Simulation summary

Formula; Symmetry; Case; Theory; In-P bond length (most elongated bond of this type) under a shear strain of 17.5% [Å]; In-P bond length (most elongated bond of this type) under a shear strain of 21% [Å]; In-P bond length (most elongated bond of this type) under a shear strain of 24.5% [Å]; In-P bond length (most elongated bond of this type) under a shear strain of 28% [Å]; In-P bond length (most elongated bond of this type) under a shear strain of 31.5% [Å]; In-P bond length (most elongated bond of this type) under a shear strain of 35% [Å]
InP; F-43m; periodically ordered alloy containing 1 S_P per 8 P lattice sites, neutral In8P7S cell of symmetry F-43m, in shear on (111) along [11-2], other stresses relaxed; DFT-r2SCAN; 2.574; 2.579; 2.584; 2.591; 2.598; 2.607